Simulation summary

When LaFe5O12 (space group P-31m) is calculated with r²SCAN, the formation energy per atom is -1.72 eV per atom.
We ran r²SCAN on Zr<sub>5</sub>Pt<sub>3</sub>B (zirconium platinum boride) (space group P6<sub>3</sub>/mcm, hexagonal) and found that its volume is 18.1 A^3/atom.
We ran r²SCAN on Co5Pt (space group P-62m) and found that its ρ is 11.73 g/cm^3, its energy relative to competing phases is 46 meV per atom, its cohesive energy is 4.92 eV per atom and its electronic density of states at the Fermi level N(E<sub>F</sub>) is 0.81 per eV per atom.
We ran HSE on SrSiOS<sub>2</sub> (space group P2<sub>1</sub>2<sub>1</sub>2<sub>1</sub>, orthorhombic) and found that its calculated minimum vertical gap between the valence and conduction bands is 5.04 eV.
We ran r²SCAN on Mn₃AuN(210) surface (space group #221) and found that its vacuum work function is 3.86 eV.
We ran r²SCAN+U on NaCrTcO<sub>4</sub> (sodium chromium technetium oxide) (space group P1, triclinic) and found that its maximum on-site magnetic moment is 2.38 μB, its saturation magnetization is 0.00 T and its E(lowest non-FM order) − E(FM) is -119 meV per magnetic atom.
When ZnSiN2 (space group I-42d) is calculated with HSE, the calculated minimum vertical gap between the valence and conduction bands is 4.76 eV.
We ran r²SCAN on UTaN<sub>2</sub> (uranium tantalum nitride) (space group P6<sub>3</sub>/mmc, hexagonal) (remark: the magnetic order is undecided) and found that its net magnetic moment μ is 0.36 μB/atom.